DFT results

- MoIrAu (P21/m): MACE-MPA-0 (machine-learned potential) G<sub>H</sub> 79.30 GPa, Hill Young's modulus E<sub>H</sub> 215.4 GPa, Voigt-Reuss-Hill Poisson ratio ν<sub>VRH</sub> 0.358, longitudinal wave speed c<sub>L</sub> in a polycrystal 4.574 km s⁻¹, transverse acoustic velocity v<sub>T</sub> in polycrystalline form 2.152 km s⁻¹, Debye temperature from elastic wave velocities 288.1 K
- Ca4Zn2As2BiSb (Cm): PBEsol+D3 electron band mass 0.09 mₑ